Calculated properties

Calculations on a free-standing cubic (P-43m) ZrO<sub>2</sub>(111) slab with 5 cation layers (clean surface, symmetry-constrained) with one-shot HSE06 on r²SCAN+rVV10 orbitals and geometries (remark: not checked against measurements; keeps its phase only while its symmetry is held; the k-mesh can miss a band edge) yield an ionisation energy (face with the higher vacuum level) of 7.79 eV, an ionisation energy (face with the lower vacuum level) of 7.72 eV, an electron affinity (face with the higher vacuum level) of 2.42 eV, an electron affinity (face with the lower vacuum level) of 2.34 eV and a calculated band gap (counting any surface states) of 5.37 eV.
With RPBE//rev-vdW-DF2, we obtain for dissociation of adsorbed cyclo[C(CH<sub>3</sub>)CH<sub>2</sub>CH<sub>2</sub>CH<sub>2</sub>CHCH] into cyclo[C(CH<sub>3</sub>)CH<sub>2</sub>CH<sub>2</sub>CHCHCH]* and H* on Mo(110) (remark: not checked against measurements) a reaction energy (each species adsorbed separately) of -0.50 eV.
Calculations on the removal of one surface atom as Al(g) on bare Al(111) following nitrogen adsorption, 10.9 × 10¹⁴ cm⁻² N added (0.83 nm² supercell) with r²SCAN+rVV10 (remark: not checked against measurements; a rebuilt layer, which a real surface needn't reach; an upper bound) yield a removal energy (at the easiest site found, with any ligands taken from the surface) of 4.83 eV.
With LAK on r²SCAN geometries, we obtain for an O atom (bonded to 2 In and 1 Zn; to 1 In and 3 Zn without the defect; 2.88 Å from the defect) at interstitial H (charge -1; as H on metal; nearest metals Zn at 1.6 Å, Zn at 1.7 Å, In at 2.7 Å, In at 3.4 Å and Ga at 3.6 Å) in amorphous mixed oxide of indium, gallium and zinc in the atomic proportions 5:1:6 (remark: such values missed their lab check; a learned potential made the glass; usually not the lowest form at this charge; includes a lasting rearrangement of the glass) a quadrupole coupling C_Q of ¹⁷O of 3.39 MHz.
Calculations on an O atom (neighbours Zn at 1.83 Å (which has 3 O), In at 2.09 Å (5 O), In at 2.11 Å (6 O); 2.98 Å from the defect) at an O vacancy (charge +2; the missing O was bonded to 2 In and 2 Zn; nearest metals Zn at 1.9 Å, In at 2.2 Å, In at 2.3 Å, Zn at 2.5 Å and In at 3.6 Å) in amorphous In-Ga-Zn oxide (In:Ga:Zn = 3:1:2) with LAK with a full core hole on r²SCAN geometries (remark: such values missed their lab check; a learned potential made the glass) yield a shift of the onset of the O K-edge absorption (relative to the same atom without the defect) of 0.08 eV and a shift of the centroid of the O K-edge absorption (relative to the same atom without the defect) of 0.06 eV.
Calculations on Sn in place of one Pd atom 1.9 Å below the Pd(100) surface with RPBE on rescaled rev-vdW-DF2 geometries (remark: the same calculation in rev-vdW-DF2 missed its lab check on pure metals) yield a substitution energy (Sn taken from solid α-Sn, Pd returned to solid Pd) of -2.24 eV and a segregation energy (from the like site 3.9 Å deep, negative if this site is favored) of -0.10 eV.
With PBEsol ΔSCF on r²SCAN+rVV10 geometries, we obtain for a C atom (bonded to 3 H and C) of intact adsorbed Si(nPr)(OMe)3 on bare Cu(111) (coverage 0.67 per nm²) (remark: not checked against measurements; the hole is probably overscreened in this small cell) a core-level C 1s binding-energy shift (relative to C bonded to 3 H and C in gaseous Si(nPr)(OMe)3, after adding the adsorbate-free surface's work function) of -0.57 eV.
Calculations on an MFM capacitor at 0 V (ferroelectric: tetragonal P4mm PbZr<sub>0.5</sub>Ti<sub>0.5</sub>O<sub>3</sub> (001), both electrodes: Cu (001)) (17 cation planes thick, ending in (Zr,Ti)O2, ordered alloy, fcc Cu strained to fit the film, abrupt single-domain model) with RPBE on r²SCAN+rVV10 geometries (remark: not checked against measurements; a band edge may be pinned at the Fermi level) yield an out-of-plane electric field in the film (negative if it opposes the polarization) of -3.0 MV/cm.
Calculations on MoCl5 adsorbed on a full inhibitor layer of butylphosphonic acid (bound by BuPO3H2 + OH* → PC4H10O3* + H2O; 1.4 per nm²), less one molecule per cell, on amorphous WO<sub>3</sub> surface bearing 4.1 OH groups per square nanometer, a model of the native oxide on W metal (surface cell area 1.46 nm²) with transition-state theory on r²SCAN+rVV10 (remark: not checked against measurements; one patch of a glass that a learned potential made; with estimated vibrations) yield a Arrhenius activation energy of molecular desorption (400 °C) of 1.01 eV, a log10 of the prefactor of molecular desorption in s⁻¹ (400 °C) of 17.9, a log10 of the rate constant of molecular desorption in s⁻¹ (250 °C) of 8.2, a log10 of the rate constant of molecular desorption in s⁻¹ (400 °C) of 10.4 and a log10 of the rate constant of molecular desorption in s⁻¹ (550 °C) of 11.7.
With r²SCAN + defect scattering theory, we obtain for interstitial O in PdSi (space group Pnma) (remark: not checked against measurements) a residual resistivity in the dilute limit (averaged over directions) of 23.4 μΩ cm per at.%, a residual resistivity in the dilute limit (along a) of 16.3 μΩ cm per at.%, a residual resistivity in the dilute limit (along b) of 24.1 μΩ cm per at.% and a residual resistivity in the dilute limit (along c) of 29.9 μΩ cm per at.%.
With r²SCAN ΔSCF on HSE06 geometries, we obtain for a Si atom (bonded to 3 O at 1.61 to 1.63 Å and 1 S at 2.12 Å; bonded to the added S; 3.2 Å into the amorphous SiO2 from the interface) at a Si dangling bond (backed by three O) with added SH (charge 0; 3.3 Å into the amorphous SiO2 from the interface) in a stack of SiO<sub>2</sub> film on the Si(001) substrate (remark: atoms' shifts narrowly missed their lab check; one small model of the interface; the frozen core made Si's shifts 12% too large in test molecules; includes this model's interface dipole) a core-level Si 2p binding-energy shift (relative to the mean line inside the Si without the defect) of 3.85 eV.
With PBEsol + Boltzmann transport, we obtain for Au<sub>2</sub>InGa<sub>2</sub> (space group No. 194) (remark: the same calculation in r2SCAN missed its lab check) a phonon-limited resistivity at 295 K (along a) of 10.2 μΩ cm, a phonon-limited resistivity at 295 K (along c) of 22.3 μΩ cm and a phonon-limited resistivity at 295 K (averaged over directions) of 12.4 μΩ cm.
With PBE0-D3(BJ)//ωB97X-D3(BJ), we obtain for the electron-induced dipolar dissociation of gaseous NCl<sub>2</sub> into Cl⁻ and NCl⁺ (remark: not checked against measurements) a thermochemical threshold energy at 0 K of 9.48 eV.
Calculations on an O atom (bonded to 2 In, 1 Ga and 1 Zn at 1.84 to 2.61 Å) in amorphous mixed oxide of indium, gallium and zinc in the atomic proportions 4:2:3 (defect-free, melt-quenched sample 2) with r²SCAN with semicore states (remark: such values missed their lab check; a learned potential made the glass) yield a quadrupole coupling C_Q of ¹⁷O of 3.77 MHz.
Calculations on Cp–SiI<sub>3</sub> bond scission in adsorbed cyclo[CH(SiI<sub>3</sub>)CHCHCHCH] on Ni-terminated δ-Ni<sub>2</sub>Si(100) (both fragments adsorbed, axes b < a < c) with harmonic transition-state theory on optB88-vdW//rev-vdW-DF2 (remark: the same calculation in rev-vdW-DF2 missed its lab check on barriers) yield a log10 of the forward rate constant in s⁻¹ (200 °C) of 7.7, a log10 of the forward rate constant in s⁻¹ (300 °C) of 8.7, a log10 of the forward rate constant in s⁻¹ (400 °C) of 9.5, a log10 of the backward rate constant in s⁻¹ (300 °C, per site at unit coverages) of -4.3 and a log10 of the reaction probability per collision from the gas (300 °C) of 0.0.
Calculations on FE KNbO<sub>3</sub> (tetragonal, P4mm, (001) orientation) between the Co-terminated faces of two CoAl(001) electrodes shorted together (17 cation-containing layers counted from one interface to the other in the polarization direction, NbO<sub>2</sub> facing the electrodes, CoAl of CsCl type strained into registry with the film, atomically abrupt, monodomain) with r²SCAN+rVV10 (remark: not checked against measurements) yield an out-of-plane polar cation-anion offset in cation plane 1 of 0.03 Å, an out-of-plane polar cation-anion offset in cation plane 2 of 0.08 Å, an out-of-plane polar cation-anion offset in cation plane 3 of 0.10 Å, an out-of-plane polar cation-anion offset in cation plane 4 of 0.06 Å, an out-of-plane polar cation-anion offset in cation plane 5 of 0.10 Å and an out-of-plane polar cation-anion offset in cation plane 6 of 0.05 Å.
Calculations on the reaction O-H* + O-Sn(NMe2)3* → (O)2Sn(NMe2)2* + HNMe2 (later ligand exchange; following O-H* + Sn(NMe2)4 → O-Sn(NMe2)3* + HNMe2; the grafted Sn is bonded to one O and one OH of the surface) on hydroxylated rutile SnO<sub>2</sub>(110) with 4.7 on-top OH and 4.7 bridging OH per square nanometre (1.29 nm² supercell) with r²SCAN+rVV10 (remark: sensitive to the slab's thickness) yield a Bader charge of the reacting Sn atom at the transition state of 2.29 e and a Bader charge of the reacting N atom at the transition state of -1.20 e.
With r²SCAN molecular dynamics, we obtain for the recoil ejection of NH from the surface of a-Si<sub>3</sub>N<sub>4</sub> with F and NH after structural rearrangement (one run with NH recoiling as a unit at an initial 8.585 eV along the outward normal, bound to the surface by 2 N–Si bonds, its N starting 0.68 Å below the uppermost atom, 1.16 nm² supercell at 0 K) (remark: a learned potential made the glass) a magnetic moment within the NH's atomic spheres (at 5.41 fs) of 0.00 μB, a magnetic moment within the NH's atomic spheres (at 12.38 fs) of 0.00 μB, a magnetic moment within the NH's atomic spheres (at 25.77 fs) of 1.06 μB, a magnetic moment within the NH's atomic spheres (at 45.09 fs) of 1.16 μB, a magnetic moment within the NH's atomic spheres (at 74.13 fs) of 1.23 μB and a magnetic moment within the NH's atomic spheres (at 109.61 fs) of 1.26 μB.
Calculations on an In atom (bonded to 5 O; to 6 O without the defect; 1.96 Å from the defect) at an O vacancy (charge 0; the missing O was bonded to 3 In and 1 Ga; nearest metals Ga at 1.8 Å, In at 2.0 Å, In at 2.3 Å, In at 2.6 Å and Ga at 3.6 Å) in non-crystalline InGaZnO<sub>4</sub> with LAK on r²SCAN geometries (remark: such values missed their lab check, which had only other elements; a learned potential made the glass; it may ionize in a larger cell) yield a quadrupole coupling C_Q of ¹¹⁵In of 85 MHz.
With transition-state theory on optB88-vdW//r²SCAN+rVV10, we obtain for HfI4 adsorbed on a full inhibitor layer of 3-hexyne (bound by hexyne → C6H9* + ½ H2; 3.2 per nm²), less one molecule per cell, on bare ruthenium(0001) (surface cell area 1.57 nm²) (remark: not checked against measurements; it binds more strongly between the inhibitors; with estimated vibrations) a log10 of the rate constant of molecular desorption in s⁻¹ (150 °C) of 11.2 and a log10 of the rate constant of molecular desorption in s⁻¹ (250 °C) of 12.5.
With RPBE + defect scattering theory, we obtain for a substitutional Nb atom (Nb<sub>Ag</sub>) in silver (space group No. 225) (remark: it's magnetic in only some functionals) a residual resistivity in the dilute limit of 14.7 μΩ cm per at.%.
With ωB97M-V//ωB97X-D3(BJ), we obtain for the vapor-phase conversion of CrO<sub>2</sub>Cl<sub>2</sub> and AlH<sub>3</sub> into CrH(O)<sub>2</sub>Cl and AlH<sub>2</sub>Cl by exchange of ligands (remark: not checked against measurements; a species has a lower, rearranged form) a reaction enthalpy at 298 K of -89.7 kJ/mol, a Gibbs energy of reaction at 100 °C and 1 bar of -99.0 kJ/mol, a Gibbs energy of reaction at 200 °C and 1 bar of -101.5 kJ/mol, a Gibbs energy of reaction at 300 °C and 1 bar of -104.0 kJ/mol and a Gibbs energy of reaction at 400 °C and 1 bar of -106.4 kJ/mol.
With PBEsol on HSE06 geometries, we obtain for Co on Zn's site in wurtzite ZnO (space group P63mc) (charge 0, spin 3/2, about C3v symmetry, nucleus: O with 4 Zn at 1.97 to 1.98 Å, 3.22 Å from the atom with the most spin) (remark: not a gapped ground state in this method) an isotropic ¹⁷O hyperfine coupling a of 2.89 MHz, an axial ¹⁷O hyperfine coupling b (A∥ = a + 2b) of -0.31 MHz, a quadrupole coupling eQVzz/h of ¹⁷O of 0.06 MHz and a net spin on the atom (in its Voronoi cell) of 0.000 electrons.
With LC-ωPBE-D3(BJ)/SMD//B3LYP-D4, we obtain for the Si(NH<sub>2</sub>)<sub>3</sub>(NHBH<sub>2</sub>) + HF reaction yielding BH<sub>2</sub>(NH<sub>2</sub>) + SiF(NH<sub>2</sub>)<sub>3</sub> in water (undissociated solutes at 1 mol L⁻¹ in pure water, no explicit solvent molecules) (remark: ωB97M-V favors borates' fluorination far too much, to judge by measurements; the continuum hydrates HF too weakly) a Gibbs energy of reaction at 25 °C of -101.6 kJ/mol.